DFT results

NaBe4SbO7 [P63mc] was studied in r²SCAN, where its B/G equals 1.57, its speed of longitudinal sound waves equals 9.25 km/s, its transverse wave speed c_T equals 5.43 km/s, its Debye velocity equals 6.02 km/s, its Debye temperature θ_D equals 871 K and its minimum lattice thermal conductivity equals 2.6 W/mK.
Within r²SCAN, Sc2Hf2Rh3 [R-3m] (remark: metallic, and in good metals electrons carry most of the heat) is found to have a B/G of 2.27, a speed of longitudinal sound waves of 4.71 km/s, a transverse wave speed c_T of 2.48 km/s, a Debye velocity of 2.77 km/s, a Debye temperature θ_D of 310 K and a minimum lattice thermal conductivity of 0.76 W/mK.
PtB (platinum monoboride) [R-3m] was studied in r²SCAN (remark: metallic, and in good metals electrons carry most of the heat), where its B/G equals 3.13, its speed of longitudinal sound waves equals 4.45 km/s, its transverse wave speed c_T equals 2.11 km/s, its Debye velocity equals 2.37 km/s, its Debye temperature θ_D equals 311 K and its minimum lattice thermal conductivity equals 0.94 W/mK.
Sr4N2S [Cmcm] was studied in r²SCAN, where its B/G equals 1.93, its speed of longitudinal sound waves equals 4.77 km/s, its transverse wave speed c_T equals 2.64 km/s, its Debye velocity equals 2.94 km/s, its Debye temperature θ_D equals 307 K and its minimum lattice thermal conductivity equals 0.69 W/mK.
Within r²SCAN, SrNi2In5 [Immm] (remark: metallic, and in good metals electrons carry most of the heat) is found to have a B/G of 1.85, a speed of longitudinal sound waves of 3.93 km/s, a transverse wave speed c_T of 2.20 km/s, a Debye velocity of 2.45 km/s, a Debye temperature θ_D of 260 K and a minimum lattice thermal conductivity of 0.59 W/mK.
Ba2PtSb2 [C2/m] was studied in r2SCAN+rVV10 (remark: metallic, and in good metals electrons carry most of the heat), where its B/G equals 1.97, its speed of longitudinal sound waves equals 3.28 km/s, its transverse wave speed c_T equals 1.80 km/s, its Debye velocity equals 2.01 km/s, its Debye temperature θ_D equals 186 K and its minimum lattice thermal conductivity equals 0.37 W/mK.
Ti4VIn3 [P4/mmm] was studied in r²SCAN (remark: metallic, and in good metals electrons carry most of the heat), where its B/G equals 2.05, its speed of longitudinal sound waves equals 5.18 km/s, its transverse wave speed c_T equals 2.81 km/s, its Debye velocity equals 3.14 km/s, its Debye temperature θ_D equals 356 K and its minimum lattice thermal conductivity equals 0.87 W/mK.
Within r²SCAN, La4IrZn [F-43m] (remark: metallic, and in good metals electrons carry most of the heat) is found to have a B/G of 2.73, a speed of longitudinal sound waves of 3.13 km/s, a transverse wave speed c_T of 1.55 km/s, a Debye velocity of 1.74 km/s, a Debye temperature θ_D of 168 K and a minimum lattice thermal conductivity of 0.36 W/mK.